MgZnO2 (P3m1) by DFT-r2SCAN => position of the strongest Raman peak 652 cm⁻¹, percentage contribution of the strongest mode to the total integrated Raman intensity 40, Raman efficiency dS/dΩ of the most intense line 20 ×10⁻⁹ per cm per sr, total Raman efficiency S_tot 51 ×10⁻⁹ per cm per sr, mean optical dielectric constant 3.67
Bi6O16P2Ti (C2) by DFT-r2SCAN => position of the strongest Raman peak 108 cm⁻¹, percentage contribution of the strongest mode to the total integrated Raman intensity 9, Raman efficiency dS/dΩ of the most intense line 140 ×10⁻⁹ per cm per sr, total Raman efficiency S_tot 1700 ×10⁻⁹ per cm per sr, mean optical dielectric constant 4.94